bimolecular gas-phase exchange BBr3 + SiH2I2 → BBr2I + SiH2BrI by transition-state theory with Eckart tunneling on CCSD(T)//ωB97X-D3(BJ) (remark: not checked against measurements; its basis overbinds saddles with such heavy atoms, so the barrier is probably too low) → log₁₀ of the second-order rate constant (cm³ molecule⁻¹ s⁻¹) in the infinite-pressure limit at 100 °C -30.7, log₁₀ of the second-order rate constant (cm³ molecule⁻¹ s⁻¹) in the infinite-pressure limit at 200 °C -27.5, log₁₀ of the second-order rate constant (cm³ molecule⁻¹ s⁻¹) in the infinite-pressure limit at 300 °C -25.3, log₁₀ of the second-order rate constant (cm³ molecule⁻¹ s⁻¹) in the infinite-pressure limit at 400 °C -23.8
incoming O atom adsorbed on Rh(211) with 9.4 CO per nm² already on the surface, 1.07 nm² cell by r²SCAN+rVV10//rev-vdW-DF2 (remark: the same calculation in rev-vdW-DF2 missed its lab check on clean surfaces; the slab's lower magnetic state isn't used) → reaction energy of formation from gaseous H2O and gaseous H2 0.93 eV, change in E_ads with respect to the pristine surface (positive = less strongly bound) 0.82 eV
clean Mo(110) surface, band of the torsion of CH3 bonded to three Mo (one mode per cell) at the reacting site after the step GaMe3 → GaMe2* + Me*, 1.1 nm² cell by r²SCAN+rVV10 (remark: not checked against measurements; the product may have lower forms) → out-of-plane IR intensity per cell 0.1 km/mol
amorphous ternary oxide containing gallium and zinc in a mole ratio of 1 to 2, O atom (bonded to 4 Zn; 3.13 Å from the defect) at an O vacancy (charge 0; the missing O was bonded to 2 Ga and 2 Zn; nearest metals Ga at 1.5 Å, Zn at 1.5 Å, Ga at 1.9 Å, Zn at 2.9 Å and Ga at 3.5 Å) by r2SCAN (remark: not checked against measurements; a learned potential made the glass; with the core hole its sign may differ) → O 1s binding energy shift without final-state effects, relative to the O average in the defect-free film -0.04 eV, initial-state contribution to the O 1s binding energy shift, referenced to the same atom with no defect present -0.15 eV